1. pristine NiSi(010) in the Pnma setting with b as the smallest lattice parameter, surface Ni atom (bonded to 6 Si, and to Ti of the adsorbate; 1.5 Å below the adsorbate-free surface's top heavy atom; one of 2 alike) beside intact adsorbed TiI4, at a coverage of 0.89/nm²: PBEsol ΔSCF on r2SCAN+rVV10 geometries (remark: its lab check passed, but had no case like this; the thin slab distorts; the surface is metastable, as it has a lower form; partly dissociated, with a bond stretched by over 18%; at best metastable, as a reacted form is lower) Ni 2p3/2 binding energy shift relative to the substrate peak -0.40 eV
2. alpha-Al2O3 (space group R-3c), Ta on Al's site, net spin 2 μB at charge 0 and 3 μB at charge -1: DD-r2SCAN mass-weighted displacement ΔQ between charge states 0 and -1 1.02 amu^½ Å, peak atomic displacement for the 0/-1 charge-state pair 0.07 angstrom
3. low-density a-InGaZnO₄ (ρ = 5.53 g/cm³), O atom (neighbours Ga at 2.01 Å (which has 4 O), In at 2.08 Å (3 O), In at 2.16 Å (5 O), In at 2.16 Å (5 O); 4.01 Å from the defect) at an O vacancy holding one H (charge 0; as H on metal; the missing O was bonded to 2 In, 1 Ga and 1 Zn; nearest metals Ga at 1.8 Å, In at 2.0 Å, In at 2.5 Å, Zn at 2.6 Å and In at 3.2 Å): LAK on r2SCAN geometries (remark: not checked against measurements; a learned potential made the glass; this form is never the stable one in HSE06) ¹⁷O isotropic hyperfine coupling constant -64.5 MHz, ¹⁷O hyperfine principal value (smallest in magnitude) -51.1 MHz, principal value of A(¹⁷O) with the second-largest magnitude -51.2 MHz, oxygen-17 principal hyperfine parameter A of largest magnitude -91.2 MHz
4. AlH(N(CH₃)₂)* → AlH* + N(CH₃)₂* on Al/Ru-terminated RuAl(110): harmonic transition-state theory on optB88-vdW//rev-vdW-DF2 (remark: the same calculation in rev-vdW-DF2 missed its lab check on barriers) 200 °C forward rate constant, log10(k/s⁻¹) 0.6, 300 °C forward rate constant, log10(k/s⁻¹) 2.4, 400 °C forward rate constant, log10(k/s⁻¹) 3.7, log10 of the reverse rate constant in s⁻¹ at 300 °C, per site at unit coverages 9.9
5. single Ni-for-Si substitution 2.3 Å deep in the Mo/Si-terminated (110) slab of tetragonal MoSi₂: r2SCAN+rVV10 on rescaled rev-vdW-DF2 geometries (remark: the same calculation in rev-vdW-DF2 missed its lab check on pure metals) E_f(Ni_Si) referenced to solid Si and FM bulk Ni 1.73 eV, impurity segregation energy, E(this site) − E(same site type 4.5 Å deep) -0.25 eV
6. monoclinic As₂Se₃ (arsenic triselenide) (space group C2/m), arsenic-site gold, 4i lattice site, nearest-neighbour shell of 3 Se atoms, mean separation 2.47 Å: DFT-HSE06 nearest-neighbour Au–Se distance, charge state +2 2.51 angstrom, off-centre displacement of the Au atom at charge +2 0.60 angstrom, nearest-neighbour Au–Se distance, charge state +1 2.57 angstrom, off-centre displacement of the Au atom at charge +1 0.44 angstrom, nearest-neighbour Au–Se distance, charge state 0 2.53 angstrom, off-centre displacement of the Au atom at charge 0 0.66 angstrom
7. near-interfacial V_O defect with one N atom added, a-Al₂O₃ on a-InGaZnO₄, within non-crystalline InGaZnO₄, 6.4 Å from interface no. 1: HISS (remark: one site in one model; shallow levels aren't counted; the passivant doesn't stay bonded at the defect; the defect moves or rebonds away from this site; includes a wider rearrangement of the stack; a more oxidized form may be more stable; its depth differs with its charge) stable charge state at the a-InGaZnO₄ VBM 5 e
8. InN(101̄0) clean surface, reaction N2H4(g) → NH2* + NH2* (dissociative adsorption; NH2 goes to the N atom and NH2 to the In atom) at two bonded surface atoms (bare In and bare N), 1.61 nm² surface cell: r2SCAN+rVV10 transition-state interatomic distance of the N–N bond made in the reaction 1.87 angstrom, d(N–In) at the TS (bond formed) 3.68 angstrom, d(N–N) at the TS (bond cleaved) 2.22 angstrom, lower bound on the imaginary vibrational wavenumber of the transition state 714 cm⁻¹